First-principles data

Within DFT-PBEsol, titanium palladium silicide (Ti3PdSi4) [Pm, No. 6] is found to have a ρ of 5.163 g/cm³, an average nearest-neighbor distance of 2.462 Å, an a-axis lattice constant of 4.934 Å, a length of lattice vector b of 3.674 Å, a cell parameter along the c axis of 6.429 Å and a lattice parameter β (conventional cell) of 90.48 °.